Simulation summary

gas-phase reaction BI2 → BI + I; a collision-limit estimate on PBE0-D3(BJ) (remark: not checked against measurements); log10 of the upper limit to the high-pressure-limit rate constant (s⁻¹) at 200 °C -10.9; log10 of the upper limit to the high-pressure-limit rate constant (s⁻¹) at 300 °C -6.4; log10 of the upper limit to the high-pressure-limit rate constant (s⁻¹) at 400 °C -3.2
low-density a-SiO2, one He atom, at one cell's lowest site, centred 3.08 Å from the nearest atom of the undisturbed glass, closest contact He to O 3.09 Å; r2SCAN on r2SCAN+rVV10 geometries (remark: not checked against measurements; the glass is a bond-switching model); insertion energy (from the gas phase, negative when bound) 0.00 eV
the gas-phase dissociative electron attachment e⁻ + TiI3 → TiI2 + I⁻; B2GP-PLYP-D3(BJ)//ωB97X-D3(BJ) (remark: not checked against measurements); 0 K thermochemical threshold energy 0.13 eV
reaction N2* → 2 N* on Co/Si-terminated CoSi(100) precovered with 15.4 Si per nm², 1.17 nm² cell; r2SCAN+rVV10//rev-vdW-DF2 (remark: the same calculation in rev-vdW-DF2 missed its lab check on clean surfaces' barriers; the surface itself rearranges; the slab's lower magnetic state isn't used); activation energy from the adsorbed reactant 0.75 eV; activation energy of the reverse reaction from the separately adsorbed products 3.86 eV; transition-state energy referenced to the vapour-phase reactant 0.61 eV